Calculated properties

| formula | symmetry | method | calculated bandgap [eV] |
|---|---|---|---|
| BaMg₂F₆ | P4/mmm, no. 123 | HSE06 | 9.4 |